First-principles data

Pd$_{4}$Zr$_{2}$HfAs$_{4}$ (Pm, #6); PET-MAD-S 1.6 (machine-learned potential); volume: 18.2 Å³/atom